DFT results

- GaAs, O_As–Vac_Ga complex, charge -1, spin 1/2, about Cs symmetry, nucleus: Ga with 4 As at 2.43 to 2.48 Å, 2.43 Å from the atom with the most spin, mean of 2 alike: HSE06 hybrid DFT (remark: rough, as it's sensitive to the k-mesh; the isotropic part lacks core polarization) isotropic ⁶⁹Ga hyperfine coupling a -34.4 MHz, axial ⁶⁹Ga hyperfine coupling b (A∥ = a + 2b) 2.28 MHz
- GaN, Fe_Ga–H_i complex, charge 0, spin 2, about Cs symmetry, nucleus: Ga with 4 N at 1.93 to 1.96 Å, 2.75 Å from the atom with the most spin, mean of 2 alike: DD-PBE0 on HSE06 geometries (remark: the isotropic part lacks core polarization) isotropic ⁶⁹Ga hyperfine coupling a 5.31 MHz, axial ⁶⁹Ga hyperfine coupling b (A∥ = a + 2b) 0.72 MHz
- ZnGaInO4 (P2/m), Li_Zn center, Ga and Zn ordered in rows, charge +1, spin 1, about C1 symmetry, nucleus: Ga with 5 O at 1.87 to 2.13 Å, 1.91 Å from the atom with the most spin: r2SCAN on HSE06 geometries (remark: the isotropic part lacks core polarization; in a test radical the isotropic part was over 25% off the all-electron value) isotropic ⁶⁹Ga hyperfine coupling a -39.7 MHz, axial ⁶⁹Ga hyperfine coupling b (A∥ = a + 2b) -0.67 MHz
- β-Ga2O3 (C2/m), F_O–N_O complex, charge +1, spin 1/2, on the O site with 3 Ga at a mean 1.91 Å and the O site with 3 Ga at a mean 1.87 Å, about C1 symmetry, nucleus: Ga with 1 N at 1.93 Å and 4 O at 1.94 to 2.08 Å, 1.93 Å from the atom with the most spin: DD-PBE0 on HSE06 geometries (remark: the isotropic part lacks core polarization) isotropic ⁶⁹Ga hyperfine coupling a -135 MHz, axial ⁶⁹Ga hyperfine coupling b (A∥ = a + 2b) 2.30 MHz